First-principles data

Sn2CGe in P-4m2, substitutional Sb impurity at the Ge site (Sb(Ge)), 1 in 8 / DFT (r2SCAN) / DOS within ~0.4 eV of EF: 0.145 states/eV per atom
TaWS2Se2 in P3m1, substitutional Sb impurity at the Se site (Sb(Se)) (next to 3 W), 1 in 8 / DFT (LDA) / DOS within ~0.4 eV of EF: 0.582 states/eV per atom